[HSE06 on r2SCAN geometries] amorphous InGaZnO4 (a-InGaZnO4), O atom (bonded to 2 In, 1 Ga and 1 Zn; 2.82 Å from the defect) at an O vacancy holding two H (charge 0; as two H on metals; the missing O was bonded to 2 In and 1 Zn; nearest metals In at 2.0 Å, In at 2.4 Å, Zn at 3.2 Å, Ga at 3.3 Å and Ga at 3.6 Å) (remark: such values missed their lab check; a learned potential made the glass): quadrupole coupling C_Q of ¹⁷O = 2.03 MHz